Calculated properties

CoAuO2 [R-3m, no. 166] was studied in r²SCAN+U, where its electron mass m* in the basal (ab) plane equals 0.88 m_0 and its electron effective mass along the c axis equals 0.65 m_0.

C6H11NO [C2/c, no. 15] was studied in r²SCAN+rVV10, where its electron effective mass along a direction 32° from the reciprocal axis c* equals 1.2 m_0, its electron effective mass along the b axis equals 3.1 m_0 and its electron m* at 32° relative to the a axis equals 3.2 m_0.